Relaxed structures from a DFT study of Fe on In's site at the In core of the 90° Shockley partial in InP (F-43m)

They can include metastable forms and reference structures, such as a clean host or a free molecule. Learned potentials proposed many of the starting structures, and made any amorphous part.

The defect in the dipole's cell (FeIn287P288, charge +2, net moment 3 μB), relaxed in r2SCAN:
576
Lattice="20.4103 -20.5032 0.021 22.9027 20.5032 -0.0398 0 0 16.707" pbc="T T T"
P 11.418 -10.681 0.021
P 21.136 -7.266 0.006
P 28.303 -7.258 0.004
In 8.971 -6.372 0.012
In 23.545 -6.402 0.003
In 30.703 -6.42 0.026
P 30.782 -3.856 0.012
P 37.702 -3.923 -0.001
P 8.897 -3.799 0.011
P 23.687 -3.84 0
In 3.987 -2.983 0.002
In 18.914 -2.993 -0.002
In 26.094 -2.96 -0.007
In 8.362 0.472 0.023
P 36.888 2.934 -0.011
P 22.046 2.985 -0.01
P 14.935 3.132 -0.004
In 17.355 3.897 0.001
In 24.472 3.863 -0.013
P 17.423 6.438 0.01
P 24.59 6.419 -0.006
P 31.88 6.352 0.038
In 34.307 7.238 -0.009
In 12.662 7.288 -0.011
In 19.823 7.281 -0.001
In 27.014 7.264 -0.001
P 12.653 9.819 -0.006
P 19.839 9.831 0.005
P 27.055 9.828 -0.007
In 15.05 10.645 0.037
In 22.237 10.694 -0.009
In 29.476 10.682 0.005
P 22.192 13.253 -0.016
P 29.458 13.253 -0.017
In 17.4 14.034 -0.003
In 24.598 14.106 -0.023
In 19.65 17.496 -0.036
In 31.863 3.773 0.112
P 15.012 13.189 0.091
In 14.629 0.624 0.172
In 33.188 -3.081 0.291
P 33.939 -0.61 0.902
P 36.014 -0.625 1.739
In 11.953 0.634 1.66
P 12.744 -3.746 1.944
In 12.669 -6.333 2.033
P 30.037 -0.494 2.009
In 25.358 0.444 1.992
In 40.885 0.449 2.019
P 11.418 3.087 2.035
In 6.754 3.917 2.042
In 9.062 7.302 2.036
In 23.241 17.514 2.041
P 22.894 20.064 2.006
P 17.644 -17.507 2.08
In 20.055 -16.65 2.08
P 19.923 -14.096 2.086
P 27.088 -14.048 2.065
In 15.033 -13.272 2.095
In 22.327 -13.243 2.083
P 15.036 -10.69 2.09
P 22.289 -10.686 2.087
P 29.452 -10.666 2.079
In 31.86 -9.879 2.096
In 10.212 -9.785 2.113
In 17.463 -9.828 2.094
In 24.687 -9.823 2.085
P 17.511 -7.257 2.099
P 24.719 -7.267 2.089
P 31.847 -7.346 2.097
P 10.23 -7.194 2.101
In 19.94 -6.409 2.094
In 27.117 -6.416 2.087
P 27.22 -3.859 2.08
P 5.246 -3.816 2.1
P 20.084 -3.844 2.098
In 36.52 -3.137 2.102
In 15.255 -2.97 2.067
In 22.513 -2.972 2.083
In 29.617 -3.035 2.095
In 7.666 -2.922 2.128
P 15.823 -0.454 2.14
P 22.905 -0.428 2.056
In 4.847 0.435 2.095
In 18.231 0.439 2.097
P 4.409 2.973 2.062
P 18.48 2.987 2.088
P 25.69 2.99 2.063
In 35.55 3.713 2.077
In 28.151 3.819 2.072
In 20.887 3.857 2.083
In 13.789 3.977 2.098
P 35.511 6.31 2.067
P 20.996 6.412 2.088
P 28.235 6.387 2.081
P 13.84 6.498 2.095
In 30.671 7.228 2.129
In 16.251 7.28 2.104
In 23.4 7.281 2.085
P 16.249 9.82 2.12
P 23.437 9.84 2.082
P 30.702 9.811 2.093
In 18.642 10.671 2.096
In 25.849 10.696 2.08
P 18.594 13.222 2.094
P 25.821 13.26 2.068
In 20.981 14.091 2.074
In 28.237 14.122 2.073
P 20.853 16.648 2.053
In 34.229 -6.528 2.226
P 7.324 -0.37 2.186
P 33.033 2.881 2.25
P 34.169 -3.992 2.413
In 32.346 0.415 2.649
P 12.354 -0.47 3.924
P 39.598 -0.431 4.043
In 28.809 0.427 4.041
In 37.108 0.428 3.987
In 11.618 -2.944 4.102
P 3.577 -0.448 4.129
P 26.415 -0.437 4.136
In 1.163 0.433 4.127
P 14.927 2.99 4.146
P 36.864 2.97 4.145
P 7.875 3.108 4.142
In 39.305 3.838 4.124
In 10.246 3.977 4.149
P 10.258 6.506 4.125
P 24.451 16.649 4.135
In 19.651 17.53 4.129
P 21.24 -17.523 4.171
In 23.632 -16.658 4.172
P 16.283 -14.104 4.178
P 23.513 -14.107 4.174
In 18.705 -13.248 4.175
In 25.899 -13.241 4.172
P 11.421 -10.692 4.192
P 18.678 -10.686 4.178
P 25.856 -10.693 4.175
In 28.248 -9.857 4.17
In 13.834 -9.783 4.173
In 21.093 -9.833 4.177
P 21.134 -7.271 4.18
P 28.248 -7.32 4.177
P 13.86 -7.195 4.156
In 30.66 -6.581 4.19
In 16.308 -6.376 4.186
In 23.542 -6.406 4.176
In 9.026 -6.267 4.192
P 30.639 -4.061 4.168
P 37.714 -3.896 4.202
P 16.42 -3.804 4.198
P 23.674 -3.847 4.173
P 9.058 -3.655 4.193
In 3.95 -2.995 4.174
In 18.89 -2.974 4.184
In 26.081 -2.985 4.166
P 19.302 -0.433 4.23
In 21.75 0.437 4.174
P 29.345 2.944 4.184
P 22.064 2.985 4.167
In 17.321 3.851 4.18
In 24.489 3.854 4.156
P 31.875 6.344 4.241
P 17.409 6.402 4.188
P 24.606 6.416 4.165
In 34.309 7.223 4.161
In 12.654 7.315 4.183
In 19.808 7.259 4.178
In 27.028 7.273 4.166
P 12.644 9.847 4.18
P 19.831 9.812 4.179
P 27.076 9.843 4.163
In 15.056 10.63 4.216
In 22.227 10.681 4.171
In 29.498 10.716 4.173
P 22.181 13.238 4.162
P 29.507 13.3 4.156
In 17.402 14.053 4.188
In 24.583 14.092 4.153
In 14.721 0.434 4.254
In 31.845 3.765 4.332
P 15.033 13.166 4.267
In 8.363 0.594 4.355
In 32.925 -3.117 4.491
P 32.244 -0.63 5.13
In 10.834 0.608 5.642
P 30.163 -0.628 5.95
P 36.136 -0.498 6.131
In 40.846 0.434 6.14
In 29.579 -3.123 6.242
P 4.383 2.978 6.248
P 11.438 3.045 6.176
In 28.113 3.848 6.246
In 13.819 3.886 6.242
P 13.838 6.432 6.247
In 9.057 7.307 6.221
P 25.803 13.235 6.24
In 20.979 14.098 6.247
In 28.216 14.089 6.236
P 20.845 16.657 6.222
In 23.233 17.522 6.219
P 22.887 20.076 6.18
P 17.617 -17.518 6.258
In 20.034 -16.662 6.263
P 19.912 -14.105 6.268
P 27.085 -14.061 6.273
In 22.319 -13.253 6.268
In 15.075 -13.224 6.268
P 15.051 -10.654 6.263
P 22.281 -10.694 6.269
P 29.45 -10.659 6.261
In 31.854 -9.856 6.291
In 10.214 -9.789 6.278
In 17.479 -9.815 6.266
In 24.68 -9.833 6.267
P 24.707 -7.279 6.268
P 31.847 -7.321 6.301
P 10.23 -7.2 6.274
P 17.521 -7.25 6.267
In 19.948 -6.404 6.268
In 27.107 -6.447 6.27
In 12.666 -6.324 6.269
P 5.204 -3.859 6.254
P 27.185 -3.894 6.265
P 20.086 -3.844 6.268
P 12.735 -3.735 6.28
In 22.514 -2.977 6.264
In 36.515 -3.045 6.275
In 7.609 -2.943 6.254
In 15.235 -2.93 6.311
P 6.991 -0.451 6.263
P 22.893 -0.432 6.276
In 4.628 0.424 6.268
In 18.101 0.436 6.329
In 25.316 0.458 6.253
P 18.476 2.977 6.267
P 25.667 3 6.258
In 20.885 3.844 6.257
In 35.646 3.838 6.276
In 6.743 3.897 6.251
P 20.995 6.402 6.263
P 28.223 6.408 6.263
P 35.561 6.399 6.251
In 16.235 7.264 6.278
In 23.401 7.266 6.254
In 30.657 7.252 6.306
P 16.245 9.807 6.302
P 23.432 9.825 6.256
P 30.697 9.827 6.268
In 18.64 10.657 6.268
In 25.843 10.675 6.251
P 18.599 13.207 6.266
In 34.241 -6.517 6.369
P 33.222 2.939 6.429
P 34.195 -3.975 6.486
P 15.64 -0.389 6.457
In 33.851 0.464 6.817
P 10.551 -0.458 7.979
In 29.11 0.435 8.192
In 37.377 0.402 8.166
In 10.275 3.936 8.246
P 13.881 -7.218 8.348
P 8.855 -3.835 8.349
In 3.967 -2.99 8.347
In 26.093 -2.96 8.346
In 11.265 -2.921 8.262
P 26.615 -0.43 8.262
P 39.771 -0.45 8.276
In 8.178 0.399 8.326
P 36.889 2.933 8.344
P 7.942 2.97 8.296
P 29.38 2.975 8.312
P 14.994 3.102 8.344
In 39.304 3.849 8.322
In 24.47 3.86 8.348
P 10.254 6.47 8.294
In 34.307 7.238 8.343
In 12.655 7.28 8.325
P 12.65 9.814 8.341
P 27.048 9.818 8.347
In 22.238 10.694 8.344
P 29.439 13.232 8.332
P 22.186 13.251 8.337
In 24.59 14.1 8.328
P 24.461 16.658 8.308
In 19.651 17.497 8.32
P 21.237 -17.524 8.355
In 23.63 -16.659 8.36
P 16.286 -14.094 8.359
P 23.522 -14.102 8.358
In 18.706 -13.241 8.358
In 25.905 -13.212 8.358
P 11.418 -10.681 8.371
P 18.677 -10.679 8.357
P 25.88 -10.663 8.357
In 13.838 -9.798 8.359
In 21.091 -9.826 8.356
In 28.278 -9.813 8.354
P 21.135 -7.264 8.358
P 28.304 -7.261 8.359
In 8.948 -6.394 8.361
In 16.324 -6.395 8.363
In 23.545 -6.4 8.357
In 30.703 -6.421 8.379
P 30.783 -3.857 8.364
P 37.703 -3.922 8.353
P 16.457 -3.834 8.371
P 23.685 -3.838 8.353
In 18.908 -2.988 8.366
P 3.575 -0.445 8.41
P 19.279 -0.445 8.401
In 1.138 0.426 8.351
In 21.706 0.438 8.358
P 22.045 2.983 8.356
In 17.372 3.907 8.356
P 17.438 6.447 8.362
P 24.587 6.414 8.351
P 31.88 6.352 8.39
In 19.832 7.286 8.352
In 27.011 7.257 8.354
P 19.841 9.835 8.359
In 15.047 10.644 8.388
In 29.469 10.667 8.359
P 15.011 13.189 8.444
In 17.399 14.035 8.35
In 31.863 3.773 8.464
In 33.189 -3.081 8.643
In 14.521 0.599 8.576
P 33.941 -0.611 9.254
In 11.981 0.655 9.74
P 36.016 -0.626 10.093
P 12.708 -3.674 10.328
In 25.363 0.444 10.35
P 11.429 3.093 10.328
P 17.642 -17.508 10.44
In 20.052 -16.65 10.446
P 19.921 -14.097 10.444
P 27.104 -14.09 10.431
In 15.031 -13.274 10.448
In 22.324 -13.242 10.443
P 15.036 -10.692 10.446
P 22.289 -10.686 10.442
P 29.453 -10.679 10.436
In 31.859 -9.883 10.443
In 17.464 -9.832 10.448
In 24.687 -9.822 10.444
P 24.72 -7.268 10.442
P 31.846 -7.349 10.449
P 10.231 -7.197 10.445
In 19.943 -6.412 10.449
In 27.118 -6.418 10.441
In 12.655 -6.279 10.404
P 27.222 -3.861 10.432
P 5.223 -3.832 10.445
In 22.515 -2.974 10.439
In 29.619 -3.036 10.448
In 15.24 -2.935 10.437
P 30.04 -0.496 10.359
P 22.915 -0.431 10.421
In 40.876 0.448 10.391
P 4.426 2.97 10.422
P 25.691 2.989 10.422
In 35.549 3.713 10.431
In 20.872 3.849 10.448
In 28.152 3.819 10.428
In 6.793 3.866 10.373
In 13.786 3.992 10.381
P 35.509 6.31 10.42
P 20.99 6.405 10.444
P 28.235 6.385 10.436
P 13.842 6.512 10.432
In 9.073 7.286 10.388
In 16.252 7.286 10.447
In 23.394 7.275 10.44
P 23.431 9.834 10.436
P 30.703 9.809 10.447
In 18.643 10.673 10.448
In 25.842 10.688 10.433
P 18.593 13.223 10.449
P 25.811 13.251 10.42
In 20.98 14.091 10.429
In 28.226 14.107 10.421
P 20.852 16.646 10.41
In 23.24 17.511 10.399
P 22.882 20.06 10.402
In 10.215 -9.786 10.463
P 17.515 -7.263 10.455
P 20.088 -3.85 10.456
In 36.52 -3.138 10.456
In 7.645 -2.964 10.467
In 4.821 0.43 10.477
In 18.149 0.428 10.515
P 18.466 2.975 10.454
In 30.672 7.226 10.484
P 16.25 9.825 10.471
In 34.228 -6.53 10.579
P 7.31 -0.408 10.571
P 15.727 -0.422 10.591
P 33.033 2.882 10.603
P 34.169 -3.993 10.766
In 32.348 0.414 11
P 11.736 -0.263 12.259
In 37.1 0.427 12.343
P 39.586 -0.435 12.407
In 28.817 0.426 12.393
P 21.259 -17.521 12.53
In 23.655 -16.659 12.53
P 16.281 -14.107 12.53
P 23.519 -14.108 12.53
In 18.701 -13.25 12.53
In 25.909 -13.252 12.522
P 11.419 -10.691 12.545
P 18.678 -10.69 12.531
P 25.86 -10.703 12.528
In 28.252 -9.863 12.524
In 13.83 -9.779 12.522
In 21.091 -9.835 12.53
P 21.139 -7.276 12.532
P 28.249 -7.325 12.531
P 13.858 -7.189 12.501
In 30.661 -6.585 12.543
In 16.31 -6.38 12.539
In 23.544 -6.407 12.528
In 9.016 -6.308 12.537
P 30.639 -4.064 12.521
P 23.68 -3.85 12.525
P 16.42 -3.813 12.547
P 9.023 -3.708 12.531
In 3.96 -3.003 12.53
In 18.888 -2.983 12.539
In 26.086 -2.986 12.519
In 11.517 -2.853 12.461
P 3.612 -0.452 12.531
P 26.427 -0.439 12.487
In 1.186 0.434 12.507
In 21.753 0.434 12.534
P 29.348 2.945 12.538
P 14.855 3.012 12.484
P 22.059 2.982 12.527
P 36.86 2.969 12.5
P 7.98 3.074 12.49
In 17.277 3.838 12.524
In 39.301 3.836 12.48
In 24.485 3.852 12.513
In 10.341 3.962 12.451
P 17.391 6.393 12.538
P 24.601 6.413 12.521
P 10.277 6.491 12.484
In 34.308 7.223 12.515
In 12.664 7.324 12.522
In 19.794 7.252 12.53
In 27.024 7.269 12.52
P 19.826 9.807 12.533
P 27.069 9.838 12.517
P 12.646 9.853 12.531
In 22.224 10.677 12.525
In 29.492 10.706 12.526
P 22.182 13.236 12.517
P 29.494 13.287 12.506
In 17.402 14.052 12.543
In 24.585 14.091 12.508
P 24.458 16.648 12.491
In 19.65 17.529 12.486
P 37.714 -3.897 12.558
P 19.31 -0.445 12.593
In 14.384 0.488 12.589
In 8.508 0.59 12.629
P 31.876 6.344 12.596
In 15.058 10.631 12.568
P 15.032 13.167 12.621
In 31.846 3.765 12.686
In 32.925 -3.119 12.845
P 32.246 -0.631 13.482
P 30.165 -0.629 14.304
Fe 11.172 0.69 14.263
P 36.129 -0.5 14.486
In 40.845 0.435 14.495
P 11.406 2.977 14.542
P 22.886 20.072 14.537
P 17.621 -17.517 14.61
In 20.039 -16.662 14.613
P 19.911 -14.106 14.62
P 27.107 -14.078 14.615
In 22.317 -13.252 14.618
In 15.073 -13.228 14.619
P 15.052 -10.659 14.607
P 22.281 -10.694 14.621
P 29.455 -10.667 14.616
In 31.857 -9.858 14.647
In 10.215 -9.791 14.635
In 17.479 -9.821 14.618
In 24.678 -9.831 14.613
P 17.527 -7.259 14.614
P 24.707 -7.278 14.619
P 10.23 -7.201 14.628
In 19.952 -6.412 14.619
In 27.107 -6.446 14.621
In 12.66 -6.314 14.602
P 20.095 -3.854 14.616
P 27.186 -3.894 14.619
P 5.23 -3.839 14.614
P 12.714 -3.716 14.585
In 29.58 -3.123 14.595
In 7.652 -2.975 14.605
In 22.521 -2.982 14.615
In 36.513 -3.046 14.629
In 15.216 -2.942 14.644
P 7.255 -0.426 14.617
P 22.917 -0.44 14.619
In 4.797 0.432 14.597
In 18.047 0.433 14.635
In 25.332 0.458 14.603
P 4.439 2.977 14.592
P 18.442 2.972 14.612
P 25.672 3 14.61
In 20.864 3.84 14.607
In 28.117 3.85 14.599
In 35.643 3.838 14.63
In 6.805 3.879 14.603
In 13.773 3.908 14.581
P 13.822 6.446 14.605
P 20.985 6.399 14.615
P 28.224 6.409 14.616
P 35.559 6.398 14.605
In 9.075 7.298 14.576
In 16.229 7.259 14.628
In 23.394 7.266 14.607
P 23.433 9.827 14.61
P 30.697 9.829 14.622
In 18.638 10.654 14.621
In 25.846 10.681 14.606
P 18.6 13.204 14.621
P 25.814 13.246 14.595
In 20.98 14.096 14.601
In 28.23 14.1 14.593
P 20.85 16.656 14.576
In 23.24 17.521 14.576
P 31.847 -7.323 14.656
In 34.24 -6.518 14.724
P 15.533 -0.38 14.709
In 30.658 7.254 14.66
P 16.242 9.803 14.655
P 34.194 -3.977 14.84
P 33.22 2.939 14.784
In 33.847 0.464 15.173
P 10.816 -0.377 16.331
In 29.113 0.435 16.547
In 37.372 0.403 16.518
In 11.322 -2.924 16.614
P 39.764 -0.452 16.624
P 26.619 -0.431 16.618
In 10.302 3.943 16.633
P 21.254 -17.523 16.696
In 23.648 -16.661 16.698
P 16.285 -14.094 16.711
P 23.526 -14.104 16.701
In 18.705 -13.241 16.711
In 25.904 -13.205 16.688
P 18.676 -10.679 16.711
P 25.88 -10.657 16.699
In 13.841 -9.808 16.701
In 21.091 -9.827 16.709
In 28.278 -9.809 16.701
P 13.885 -7.231 16.672
In 16.327 -6.403 16.702
P 16.461 -3.839 16.695
P 3.649 -0.43 16.704
P 19.29 -0.448 16.683
In 1.187 0.429 16.672
In 21.718 0.439 16.68
P 7.962 3.007 16.692
P 29.382 2.975 16.665
In 39.304 3.85 16.672
P 10.266 6.472 16.66
P 24.478 16.666 16.663
